| crystal | theory | result |
|---|---|---|
| H-form Cd-GaPO$_4$ (ATO) | r²SCAN-D4 | energy released on binding NH$_3$ 120 kJ mol⁻¹; energy released on binding H$_2$O 80.5 kJ mol⁻¹; calculated density 3.08 g cm⁻³ |
| Mg-doped AlAsO$_4$ chabazite with a charge-compensating proton | r²SCAN-D4 | energy released on binding NH$_3$ 159 kJ mol⁻¹; energy released on binding H$_2$O 103 kJ mol⁻¹; energy released on binding PH$_3$ 62.5 kJ mol⁻¹ |